Crystal, Space group, Case, Method, Theoretical E_gap [eV], measured
Ca2InTaO6, P4/mmm, -, vdW-DF-cx, 1.06, -
WMoTe4, P-6m2, -1.5% (0001) biaxial strain, DFT (LDA), 0.66, -
CuBiOTe, P4/nmm, -, MS2, 0.00, band gap 0.4 eV (approximate value)
Ge5SeTe4, I4/mmm, -, DFT-HSE06, 0.43, -